Simulation summary

CoHfF6 (space group Fm-3m), Fe substituting for Co, 1 in 4
functional: HSE06
M_tot per cell: 9 μ_B
maximum spin magnetic moment on a single atom: 2.802 μ_B

ordered Hf0.25Zr0.75SSe (space group No. 143), substitutional Sb on the S site (next to 1 Hf and 2 Zr), 1 in every 12 substituted
functional: r2SCAN+rVV10
M_tot per cell: 1 μ_B
maximum spin magnetic moment on a single atom: 0.303 μ_B